Computed values

transition state in the aqueous cleavage of the Ti-N bond of TiF3-NHTi(OH)3 (a cluster model of the oxidised surface of a nitride of Ti) by water, 3 further explicit waters, in pure water, hydrolysis; at this point: Ti-N breaks; ωB97M-V/SMD//B3LYP-D4; Wiberg bond order between the central Ti and the leaving N 0.05; IAO charge on the central Ti atom 1.60 e; IAO atomic charge on the departing N atom -0.85 e
second intermediate in the aqueous cleavage of the Ti-N bond of TiF3-NHTi(OH)3 (a cluster model of the oxidised surface of a nitride of Ti) by HF with H3O⁺, 3 further explicit waters, etchant at 1 mol/L, its parts already together, a path on which the metal first binds the new group; at this point: with the bond whole and a new group other than water on the metal; ωB97M-V/SMD//B3LYP-D4; Wiberg bond order between the central Ti and the leaving N 0.63; IAO charge on the central Ti atom 1.64 e; IAO atomic charge on the departing N atom -0.90 e; Wiberg bond order of the new Ti–O bond 0.29